DFT results

## pristine monoclinic HfO2(-111), surface Hf atom (bonded to 6 O, and to C of the adsorbate; 0.9 Å below the adsorbate-free surface's top heavy atom) beside intact adsorbed AlMe2(OiPr), coverage 0.76 per nm²
PBEsol ΔSCF on r2SCAN+rVV10 geometries results
remark: its lab check passed, but had no case like this; less sure for a transition metal in a compound
core-level Hf 4f7/2 binding-energy shift (relative to the substrate's own line): 0.16 eV